KAu2P (space group I-42d), +1.5% biaxial strain in the (001) plane, other dimensions held / MACE-MPA-0 (machine-learned potential) (remark: doubtful) / energy relative to the unstrained cell: 2.111 meV/atom / mean in-plane stress, positive in tension: 0.697 GPa
Sb2S7 (space group P-1), -3% biaxial strain in the (001) plane / rev-vdW-DF2 / energy relative to the unstrained cell: 6.326 meV/atom / mean in-plane stress, positive in tension: -1.311 GPa
orthorhombic InAlGa4N6 (space group Cmmm), -0.8% strain applied along the [001] axis / GFN1-xTB (tight binding) / energy relative to the unstrained cell: 0.477 meV/atom / uniaxial stress, positive in tension: -1.751 GPa
chalcopyrite silver gallium telluride, (001) biaxial strain, ε = +0.5% / PBEsol / energy relative to the unstrained cell: 0.204 meV/atom / mean in-plane stress, positive in tension: 0.258 GPa
tetragonal SnNi6Cr (space group P4/mmm), -1% strain applied along the [001] axis / PET-OMat-S (machine-learned potential) / energy relative to the unstrained cell: 0.518 meV/atom / uniaxial stress, positive in tension: -1.355 GPa
orthorhombic BiTaLi6O8 (space group Fmm2), [010] axis strained by -3%, remaining dimensions unchanged / PBEsol / energy relative to the unstrained cell: 4.953 meV/atom / uniaxial stress, positive in tension: -5.606 GPa
LaNi (space group Cmcm), -1% biaxial strain in the (001) plane / CHGNet 0.3.0 (machine-learned potential) / energy relative to the unstrained cell: 0.477 meV/atom / mean in-plane stress, positive in tension: -0.318 GPa
orthorhombic IrWO4 (space group Cmmm), (100) biaxial strain, ε = -1% / PET-OMAD-S (machine-learned potential) / energy relative to the unstrained cell: 3.968 meV/atom / mean in-plane stress, positive in tension: -6.064 GPa
tetragonal HfSi5N8 (space group I-4), (001) biaxial strain, ε = +1% / r2SCAN / energy relative to the unstrained cell: 1.946 meV/atom / mean in-plane stress, positive in tension: 3.144 GPa
orthorhombic GeSi7C2 (space group Imm2), applied [010]–[001] shear of +1.5% / PET-OMat-S (machine-learned potential) / energy relative to the unstrained cell: 1.044 meV/atom / shear stress: 1.423 GPa
4H-Ag (space group P63/mmc), +4.5% shear strain between [1-100] and [11-20] / EAM (force field) / energy relative to the unstrained cell: 2.907 meV/atom / shear stress: 1.214 GPa
cubic Al2La6NO (space group Fm-3m), (110) biaxial strain, ε = -2% / r2SCAN / energy relative to the unstrained cell: 9.498 meV/atom / mean in-plane stress, positive in tension: -2.968 GPa
kyanite (Al2SiO5) (space group P-1), -1.2% biaxial strain in the (100) plane / PET-OMat-S+D3(BJ) (machine-learned potential) / energy relative to the unstrained cell: 3.469 meV/atom / mean in-plane stress, positive in tension: -5.065 GPa
orthorhombic Al3GaP2As2 (space group Amm2), -2.4% biaxial strain in (010), no Poisson relaxation / GFN1-xTB (tight binding) / energy relative to the unstrained cell: 13.48 meV/atom / mean in-plane stress, positive in tension: -4.372 GPa
orthorhombic lithium tetraselenophosphate (space group Pmn21), -2.4% biaxial strain in (010), no Poisson relaxation / r2SCAN (remark: doubtful: two programs disagree under PBEsol) / energy relative to the unstrained cell: 5.504 meV/atom
MnCu4S5 (space group I-4), -2% biaxial strain in the (001) plane / MACE-MPA-0 (machine-learned potential) / energy relative to the unstrained cell: 2.288 meV/atom / mean in-plane stress, positive in tension: -1.010 GPa
monoclinic Cu2SiSe3 (space group Cc), (010) biaxial strain, ε = +1.5% / MACE-MPA-0+D3(BJ) (machine-learned potential) / energy relative to the unstrained cell: 3.066 meV/atom / mean in-plane stress, positive in tension: 1.606 GPa
rock-salt CaO (space group Fm-3m), -1.2% uniaxial strain along [110] / r²SCAN+rVV10 / energy relative to the unstrained cell: 1.367 meV/atom / uniaxial stress, positive in tension: -2.453 GPa
GaVO4 (space group Cmcm), -0.75% uniaxial strain along [100] / PET-OMat-S+D3(BJ) (machine-learned potential) / energy relative to the unstrained cell: 0.386 meV/atom / uniaxial stress, positive in tension: -1.393 GPa
In7NAs6 (space group R3m), +0.8% biaxial strain in the (0001) plane / MACE-MPA-0 (machine-learned potential) / energy relative to the unstrained cell: 1.174 meV/atom / mean in-plane stress, positive in tension: 0.843 GPa
TlRbLi2TeSe (space group Pm), +3% biaxial strain in the (001) plane, other dimensions held / PET-OMat-S (machine-learned potential) / energy relative to the unstrained cell: 5.857 meV/atom / mean in-plane stress, positive in tension: 0.978 GPa
Ga5Al2Sb7 (space group I-4m2), +1.2% uniaxial strain along [001] / PET-MAD-S 1.6+D3(BJ) (machine-learned potential) / energy relative to the unstrained cell: 0.609 meV/atom / uniaxial stress, positive in tension: 0.591 GPa
Fe2Mn3Pt (space group P-3m1), -1.2% biaxial strain in the (0001) plane / PBEsol (remark: doubtful) / energy relative to the unstrained cell: 5.515 meV/atom
monoclinic cuprous ferrite (space group C2/m), (001) biaxial strain, ε = -1.2% / MACE-MPA-0 (machine-learned potential) (remark: doubtful) / energy relative to the unstrained cell: 2.549 meV/atom / mean in-plane stress, positive in tension: -2.953 GPa
tetragonal magnesium tantalate (space group P42/mnm), -4.5% biaxial strain in (001), no Poisson relaxation / MACE-MPA-0 (machine-learned potential) / energy relative to the unstrained cell: 64.50 meV/atom / mean in-plane stress, positive in tension: -21.55 GPa
hexagonal GaTlSeTe (space group P-6m2), -4.5% biaxial strain in (0001), no Poisson relaxation / rev-vdW-DF2 / energy relative to the unstrained cell: 20.83 meV/atom / mean in-plane stress, positive in tension: -2.463 GPa
h-tungsten trioxide (space group P6/mmm), (11-20) biaxial strain, ε = -1% / PET-OMat-S (machine-learned potential) / energy relative to the unstrained cell: 4.680 meV/atom / mean in-plane stress, positive in tension: -4.842 GPa
Ge2SiN4 (space group Fd-3m), -0.75% biaxial strain in the (001) plane / LDA / energy relative to the unstrained cell: 1.648 meV/atom / mean in-plane stress, positive in tension: -3.900 GPa
tetragonal MnMoAs (space group P4/nmm), +1.5% strain applied along the [100] axis / PET-OMat-S (machine-learned potential) / energy relative to the unstrained cell: 0.486 meV/atom / uniaxial stress, positive in tension: 0.686 GPa
triclinic C16H24Cl2N2O4 (space group P-1), +2% biaxial strain in (001), no Poisson relaxation / r²SCAN+D3(BJ)-ATM / energy relative to the unstrained cell: 0.661 meV/atom / mean in-plane stress, positive in tension: 0.564 GPa
tetragonal Cu9Pd2Pt (space group P4/mmm), -2% strain applied along the [100] axis / PET-OMat-S (machine-learned potential) / energy relative to the unstrained cell: 1.393 meV/atom / uniaxial stress, positive in tension: -1.675 GPa
monoclinic BiAuTe (space group C2/c), (001) biaxial strain, ε = +0.8% / PET-MAD-S 1.6+D3(BJ) (machine-learned potential) (remark: doubtful: it relaxed to a cell whose proportions differ from the given one's by over 8%) / energy relative to the unstrained cell: 0.878 meV/atom / mean in-plane stress, positive in tension: 0.591 GPa